Relaxed structures from a DFT study of one H2O molecule in amorphous ZnSnO3

They can include metastable forms, forms that only their symmetry keeps from distorting, and reference structures, such as a clean host or a free molecule. Many lattices were held, and may come from another functional. Learned potentials proposed many of the starting structures, and made any amorphous part.

A cell of the film with one added H2O (2 H, 64 O, 21 Sn and 21 Zn atoms), relaxed in r2SCAN+rVV10:
108
Lattice="10.8357 0.1535 0.0463 0.1577 10.8303 0.1235 0.0515 0.1211 10.7823" pbc="T T T"
Zn 6.113 4.808 0.218
O 5.125 0.912 0.341
O 1.287 9.002 0.295
Sn 9.135 2.792 0.36
Sn 0.846 4.49 0.367
O 4.411 9.049 0.355
O 9.043 6.723 0.602
Sn 3.848 2.44 0.722
O 7.338 10.385 0.684
Zn 3.878 7.219 0.792
Zn 7.731 8.272 0.847
O 2.723 4.189 1.039
O 9.567 9.149 0.966
O 7.716 4.172 1.136
O 0.21 2.83 1.343
Zn 1.905 10.553 1.397
Sn 10.822 7.672 1.496
O 5.202 5.948 1.646
Sn 5.488 10.043 1.699
Sn 9.193 10.911 1.783
O 8.34 1.883 2.009
Zn 8.784 5.48 2.159
O 2.728 1.601 2.322
O 4.888 3.237 2.315
O 2.782 6.774 2.335
O 10.805 5.763 2.445
O 6.476 8.394 2.36
Zn 6.864 3.18 2.608
O 0.107 0.34 2.692
Sn 3.625 4.872 2.723
O 3.182 9.903 2.858
Sn 0.913 2.227 3.148
O 0.585 8.507 3.134
O 8.989 7.618 3.214
O 5.431 0.23 3.286
Sn 6.004 6.717 3.44
H 8.593 8.507 3.413
O 7.486 5.308 3.612
O 8.698 10.208 3.616
O 2.063 3.939 3.673
Sn 2.481 8.165 3.814
Sn 3.589 0.737 3.995
O 10.317 3.527 4.09
H 9.384 7.293 4.068
Zn 7.123 0.493 4.346
O 4.767 5.27 4.331
O 4.442 8.007 4.299
O 7.058 2.435 4.423
Sn 0.53 5.093 4.434
Sn 10.58 10.14 4.557
O 1.768 1.31 4.822
O 1.89 6.54 4.863
Zn 8.848 2.743 4.972
Zn 5.613 3.629 5.081
O 6.806 7.441 5.164
O 4.295 2.202 5.298
O 1.572 9.43 5.32
O 9.89 6.319 5.375
O 9.755 0.963 5.467
Zn 8.001 5.884 5.53
Sn 5.469 8.835 5.804
O 4.026 10.361 5.895
O 9.744 9.062 6.014
Zn 2.549 2.874 6.079
O 6.74 10.343 6.088
O 1.196 4.259 6.27
O 6.701 4.687 6.446
Zn 2.532 5.837 6.561
Zn 4.826 0.984 6.939
O 8.661 2.897 6.947
Sn 2.182 10.452 6.955
Zn 5.401 5.969 7.055
Sn 10.3 7.479 7.115
Zn 8.116 9.487 7.168
O 3.91 4.79 7.292
O 4.997 7.768 7.374
Sn 9.709 1.249 7.477
O 2.781 1.382 7.514
O 1.446 7.118 7.52
O 8.244 7.634 7.617
O 0.425 10.536 7.911
O 5.979 1.996 8.037
Zn 0.205 4.187 8.039
Sn 7.181 3.558 8.095
O 9.801 5.755 8.077
O 10.786 2.486 8.53
O 2.811 9.425 8.56
O 8.518 10.855 8.556
O 5.499 10.351 8.802
Zn 1.711 2.036 9.091
O 10.461 8.299 9.096
Zn 3.57 4.915 9.216
O 7.049 5.207 9.179
Zn 5.307 8.313 9.222
O 1.781 4.072 9.373
Sn 8.523 6.623 9.411
Sn 1.741 7.887 9.389
Sn 6.691 0.72 9.571
O 3.556 6.913 9.711
O 7.782 2.443 9.755
Zn 3.797 10.59 9.824
Zn 10.369 10.103 9.867
O 6.915 7.699 10.077
O 4.834 3.758 10.165
O 9.955 4.518 10.294
O 2.571 1.165 10.568
O 9.926 0.964 10.768
O 1.05 6.564 10.83

A cell of the film with one added H2O (2 H, 64 O, 21 Sn and 21 Zn atoms), relaxed in r2SCAN+rVV10:
108
Lattice="10.8357 0.1535 0.0463 0.1577 10.8303 0.1235 0.0515 0.1211 10.7823" pbc="T T T"
O 9.924 0.649 0.088
O 1.295 9.026 0.249
H 6.869 6.357 0.344
Sn 9.276 2.629 0.366
O 5.347 1.091 0.531
Sn 0.852 4.488 0.477
O 8.389 6.571 0.478
Zn 7.762 8.397 0.579
O 4.159 9.355 0.661
O 7.444 10.377 0.65
Sn 3.821 2.44 0.805
Zn 3.611 7.492 0.911
H 5.369 6.111 0.958
O 2.75 4.269 1.186
O 9.62 8.873 1.183
O 0.339 2.688 1.341
O 7.708 3.949 1.253
Zn 2.274 10.398 1.35
Sn 0.353 7.562 1.609
Sn 5.666 10.142 1.703
Sn 9.29 10.724 1.91
O 8.437 1.716 2.004
Zn 8.748 5.42 2.028
O 4.632 6.238 2.119
O 6.438 8.341 2.137
O 2.259 7.241 2.227
O 2.782 1.563 2.401
O 4.915 3.247 2.397
O 10.746 5.75 2.391
Zn 6.864 2.794 2.54
O 0.035 0.223 2.882
Sn 3.625 4.727 2.99
Sn 0.898 2.058 3.201
O 2.919 9.925 3.152
O 7.583 5.707 3.541
Sn 5.965 6.888 3.499
O 0.294 8.339 3.506
O 5.563 10.943 3.519
O 2.025 3.805 3.75
O 8.609 10.114 3.711
O 10.299 3.459 4.003
Sn 2.33 8.193 4.034
Sn 3.573 0.677 4.097
O 7.117 2.254 4.417
Sn 0.484 5.003 4.423
O 4.324 7.981 4.434
Zn 7.09 0.282 4.548
O 4.864 5.198 4.529
O 2.07 6.294 4.739
Sn 10.405 10.032 4.722
O 1.779 1.261 4.947
Zn 8.897 2.636 4.942
Zn 5.737 3.461 5.028
O 6.785 7.683 5.126
O 4.336 2.14 5.357
O 9.996 6.306 5.375
Zn 8.036 6.175 5.518
O 1.43 9.331 5.547
O 9.783 0.94 5.571
Sn 5.358 8.799 5.975
O 3.975 10.332 5.997
Zn 2.662 2.895 6.232
O 1.141 4.158 6.294
O 6.8 4.668 6.27
O 9.651 9.159 6.326
O 6.666 10.268 6.342
Zn 2.422 5.731 6.604
Zn 5.179 5.717 6.572
O 8.933 2.992 6.905
Zn 4.893 0.926 7.039
Sn 10.358 7.446 7.041
Sn 2.146 10.514 6.997
O 3.779 4.619 7.321
O 8.283 7.26 7.331
O 1.505 7.169 7.447
O 4.954 7.462 7.358
Sn 9.704 1.222 7.568
O 2.762 1.404 7.627
Zn 7.934 9.233 7.586
O 6.133 2.075 7.929
Sn 7.35 3.6 7.881
Zn 0.23 4.037 8.061
O 0.477 10.62 8.08
O 10.114 5.782 8.217
O 2.795 9.382 8.545
O 8.495 10.887 8.615
O 5.464 10.545 8.847
O 10.642 2.446 8.852
O 7.223 5.149 9.04
O 10.381 8.29 9.06
Zn 1.663 1.976 9.216
Zn 5.408 7.62 9.24
Zn 3.547 4.878 9.263
Sn 8.632 6.605 9.276
Sn 1.698 7.854 9.346
O 7.249 8.264 9.443
O 1.78 4.013 9.493
Sn 6.718 0.821 9.579
O 7.816 2.525 9.768
O 3.517 6.933 9.826
Zn 3.806 10.515 9.762
Zn 10.449 10.053 9.9
O 4.747 3.632 10.142
O 9.912 4.541 10.541
O 2.68 1.128 10.617
Zn 6.454 4.267 10.681
O 0.902 6.557 10.751
O 5.948 6.293 10.864

A cell of the film with one added H2O (2 H, 64 O, 21 Sn and 21 Zn atoms), relaxed in r2SCAN+rVV10:
108
Lattice="10.7481 0.1436 -0.1822 0.1465 10.5261 0.0499 -0.184 0.0464 11.1782" pbc="T T T"
O 6.608 7.596 -0.063
O 6.762 2.23 0.011
Zn 6.109 5.475 0.425
O 1.494 6.553 0.55
O 10.681 1.261 0.596
O 4.451 6.314 0.626
Sn 4.83 8.256 0.623
O 9.206 3.847 0.674
O 5.701 10.107 0.919
Sn 2.951 5.16 1.127
Zn 7.927 8.548 1.141
O 9.131 6.793 1.293
O 1.412 3.737 1.355
O 3.183 1.268 1.535
Sn 7.779 2.861 1.647
Sn 0.127 7.76 1.638
O 4.117 3.677 1.981
O 6.948 4.72 1.966
O 1.283 9.408 1.963
Zn 5.057 1.136 2.081
O 9.441 9.251 2.189
Sn 10.471 0.352 2.443
O 3.99 8.453 2.425
O 6.677 7.647 2.555
O 8.89 1.589 2.655
Zn 2.859 10.18 2.783
Sn 2.47 2.783 2.858
O 6.355 2.247 2.971
O 3.032 5.619 3.096
Sn 7.878 6.092 3.155
O 1.196 1.374 3.416
O 0.705 7.042 3.443
Zn 5.314 3.942 3.528
O 9.412 4.904 3.599
O 4.552 0.139 3.764
Sn 5.569 8.844 3.771
H 9.031 2.18 3.96
Sn 2.787 7.313 4.031
O 7.17 9.875 4.341
O 3.687 2.755 4.469
H 9.179 3.667 4.45
O 8.75 7.378 4.496
O 2.507 9.192 4.522
O 10.408 10.556 4.485
O 6.654 4.994 4.609
Zn 6.847 1.345 4.667
O 1.202 3.825 4.707
O 9.179 2.721 4.835
Sn 0.183 5.598 4.779
O 4.741 7.438 4.859
Sn 8.965 9.341 5.099
Zn 0.377 2.055 5.194
Zn 3.68 0.94 5.355
O 1.955 6.272 5.599
Zn 2.875 4.098 5.726
Zn 1.253 9.704 5.821
O 5.958 2.45 5.985
O 8.107 0.595 6.138
O 1.798 0.977 6.151
Zn 8.286 6.634 6.24
O 10.602 8.685 6.276
O 10.032 5.809 6.435
Sn 6.335 4.306 6.55
O 4.349 5 6.575
Zn 4.69 6.944 6.749
O 4.666 0.122 6.898
O 8.061 8.603 6.875
O 10.594 2.582 7.232
O 6.697 6.255 7.187
O 3.339 8.244 7.249
Zn 6.746 10.083 7.242
Zn 1.837 7.037 7.358
Sn 8.734 1.748 7.621
O 3.114 2.88 7.64
O 8.118 3.703 7.573
Zn 5.005 1.915 7.727
Zn 10.043 4.48 7.795
Sn 1.594 1.667 8.07
Sn 9.752 8.481 8.102
O 1.979 5.332 8.367
O 6.936 1.124 8.539
O 5.586 3.659 8.482
Sn 3.928 9.618 8.529
O 9.809 10.473 8.468
Sn 3.813 4.651 8.694
O 2.011 10.313 8.708
O 4.702 6.484 8.927
O 0.768 7.656 8.863
O 5.936 9.121 8.919
Sn 6.613 7.058 9.15
O 8.631 7.279 9.224
O 4.308 0.955 9.609
Zn 7.22 3.395 9.588
O 9.148 2.197 9.662
O 10.325 4.836 9.722
Zn 1.029 6.007 9.895
O 1.35 2.195 9.997
O 7.128 5.266 10.135
Zn 1.529 8.972 10.203
Sn 6.137 0.451 10.319
Sn 9.528 0.28 10.396
O 3.404 8.84 10.377
O 3.369 4.083 10.587
O 10.511 9.008 10.748
Zn 3.144 2.112 10.902
Zn 8.896 5.736 10.866
O 7.947 10.093 10.972
Sn -0.103 3.05 11.109

A cell of the film with one added H2O (2 H, 64 O, 21 Sn and 21 Zn atoms), relaxed in r2SCAN+rVV10:
108
Lattice="10.7481 0.1436 -0.1822 0.1465 10.5261 0.0499 -0.184 0.0464 11.1782" pbc="T T T"
O 6.471 1.869 0.006
O 6.639 7.494 -0.032
O 1.556 6.448 0.202
Sn 4.836 8.183 0.58
Zn 6.315 5.537 0.694
O 9.408 7.152 0.746
O 0.097 1.173 0.781
O 5.821 9.932 0.752
O 9.384 3.921 0.863
O 4.552 6.236 0.905
Zn 8.074 8.606 0.919
Sn 2.903 5.151 0.978
O 1.454 3.689 1.343
O 3.46 1.356 1.374
O 8.97 10.32 1.453
Zn 5.515 1.22 1.704
Sn 0.432 7.282 1.761
O 1.157 9.14 1.939
O 7.338 5.03 2.177
O 3.953 3.981 2.3
Sn 10.507 0.305 2.401
O 4.136 8.452 2.456
Zn 2.98 10.146 2.528
Sn 8.527 3.397 2.558
O 2.06 6.35 2.652
O 7.04 7.89 2.656
Sn 2.514 2.605 2.75
O 6.844 2.316 3.006
O 1.501 0.99 3.248
H 4.047 4.96 3.228
O 10.121 6.778 3.23
O 9.699 1.971 3.336
O 4.802 0.278 3.438
Sn 7.927 6.27 3.636
Sn 5.819 9.05 3.737
Zn 5.401 3.284 3.992
O 4.168 5.62 4.039
O 9.123 4.579 4.13
Sn 3.127 7.393 4.078
O 10.383 9.75 4.088
H 5.147 5.596 4.374
O 3.624 2.485 4.462
O 2.663 9.306 4.473
O 1.224 3.707 4.681
O 6.482 5.063 4.722
Zn 7.259 1.454 4.752
Sn 0.182 5.422 4.787
O 4.955 7.822 5.022
O 7.099 10.031 4.961
Zn 3.462 0.554 5.123
O 8.286 7.524 5.101
Zn 0.026 2.013 5.205
O 1.752 6.586 5.331
Sn 9.004 9.423 5.454
Zn 1.2 9.564 5.662
O 8.856 1.041 5.843
O 6.005 2.536 5.836
Zn 2.883 3.763 5.819
O 1.505 0.924 6.033
O 10.221 5.885 6.469
O 4.31 4.933 6.61
O 10.608 8.876 6.574
Sn 6.361 4.346 6.672
Zn 4.659 6.916 6.801
O 4.603 10.581 6.815
Zn 8.511 6.772 6.874
Zn 6.459 9.927 7.06
O 10.547 2.695 7.16
O 6.633 6.31 7.244
Zn 1.52 7.048 7.212
O 3.2 8.087 7.216
O 8.144 9.021 7.266
O 8.15 3.755 7.439
Zn 4.921 1.849 7.556
O 3.047 2.739 7.589
Sn 8.685 1.798 7.729
Zn 10.055 4.488 7.738
Sn 1.426 1.55 7.983
O 1.946 5.228 8.131
O 6.817 1.038 8.203
Sn 3.767 9.52 8.446
O 5.562 3.559 8.492
O 9.825 0.343 8.558
Sn 9.749 8.812 8.558
Sn 3.757 4.583 8.652
O 1.926 10.242 8.678
O 5.734 8.966 8.813
O 8.613 7.089 8.949
O 0.714 7.62 8.88
O 4.629 6.382 9.034
Sn 6.547 6.96 9.203
O 4.228 0.818 9.425
Zn 0.966 5.887 9.623
O 10.275 4.752 9.678
O 8.849 2.314 9.85
O 1.334 2.254 9.878
Zn 6.943 3.274 9.97
Sn 6.07 0.251 10.054
O 7.103 5.173 10.237
O 7.914 9.741 10.194
Zn 1.499 8.892 10.278
O 3.358 8.793 10.402
O 10.436 9.213 10.511
O 3.386 4.034 10.574
Sn 9.277 0.409 10.665
Zn 3.152 2.001 10.694
Zn 8.921 5.736 10.752
Sn -0.091 3.038 11.084

A cell of the film with one added H2O (2 H, 64 O, 21 Sn and 21 Zn atoms), relaxed in r2SCAN+rVV10:
108
Lattice="10.878 0.0049 -0.1555 0.0047 10.8678 -0.1958 -0.1548 -0.1959 11.0215" pbc="T T T"
Zn 7.202 6.866 -0.072
Sn 6.24 3.55 0.036
O 10.527 9.311 -0.026
O 2.444 2.194 0.339
O 5.96 5.432 0.449
Sn 6.529 9.703 0.421
Sn 9.252 4.96 0.647
O 2.566 10.058 0.55
Zn 0.529 2.568 0.843
O 3.216 4.745 0.896
Sn 4.275 6.505 0.901
O 7.973 3.489 1.124
O 5.754 7.932 1.117
Zn 0.77 10.389 1.181
Zn 9.317 8.411 1.271
O 5.232 10.723 1.519
O 8.547 6.578 1.597
O 10.743 1.114 1.748
Zn 1.086 6.909 1.742
O 5.338 2.892 1.752
O 2.931 7.81 2.021
Sn 3.286 3.001 2.061
O 7.74 9.328 2.113
Sn 3.524 9.927 2.339
O 10.053 4.351 2.358
O 10.687 7.995 2.735
O 7.842 1.287 2.759
O 1.429 3.004 2.847
Zn 5.922 1.295 2.862
O 4.89 6.149 2.881
Zn 6.342 7.908 3.003
O 3.459 1.095 3.101
Sn 8.65 3.015 3.095
O 1.751 5.784 3.214
O 1.623 10.15 3.24
Zn 5.555 4.388 3.328
Zn 8.371 10.542 3.464
Zn 9.175 6.917 3.555
Sn 0.618 1.225 3.792
O 4.554 8.852 3.817
O 3.89 3.591 3.941
Sn 3.338 6.974 3.896
O 7.29 4.118 3.999
Sn 0.543 4.47 4.103
O 10.188 10.704 4.114
O 10.273 2.745 4.292
O 7.391 7.283 4.482
Sn 0.431 9.043 4.616
O 9.836 5.493 4.729
O 5.717 1.54 4.81
Sn 3.773 1.828 5.052
O 7.407 10.083 5.129
O 1.885 7.707 5.172
O 1.773 1.824 5.342
Zn 7.647 5.479 5.307
O 9.827 8.118 5.435
Zn 5.47 9.885 5.382
O 3.943 6.08 5.554
H 8.165 0.672 5.747
O 8.417 1.633 5.688
O 3.859 -0.016 6.042
O 1.411 4.62 6.005
H 9.33 1.831 6.177
Zn 6.749 2.393 6.235
Sn 7.978 8.503 6.228
O 0.994 10.044 6.357
Zn 10.185 6.277 6.474
Zn 4.736 4.653 6.739
O 3.749 2.91 6.831
O 6.675 4.309 6.761
Sn 2.401 6.494 6.85
O 8.221 6.616 6.95
O 10.436 1.938 7.009
Sn 1.379 2.883 7.118
O 6.1 8.77 7.093
Sn 2.753 10.215 7.395
O 3.314 8.274 7.538
O 9.747 4.639 7.784
O 9.155 9.64 7.758
O 6.553 1.26 7.904
O 0.732 6.707 7.949
Sn -0.024 0.17 8.046
O 3.839 5.728 8.077
O 1.819 1.221 8.192
Zn 4.699 1.923 8.253
Sn 7.83 5.122 8.328
Zn 5.994 10.367 8.392
Sn 4.814 7.468 8.691
O 1.593 4.04 8.791
O 4.058 0.174 8.907
O 1.395 9.843 9.028
Zn 8.052 1.683 9.13
O 6.39 6.309 9.071
Sn 0.116 5.307 9.415
O 9.798 0.817 9.538
O 7.479 3.485 9.548
O 5.407 9.075 9.72
Sn 8.987 9.851 9.775
O 4.603 2.934 9.857
O 8.95 5.848 9.967
Zn 2.838 3.647 10.168
Zn 1.708 8.229 10.165
O 3.466 7.196 10.254
O 7.322 0.111 10.448
Zn 2.749 0.351 10.365
O 7.892 8.391 10.569
O 10.613 3.866 10.722
O 0.775 6.587 10.853
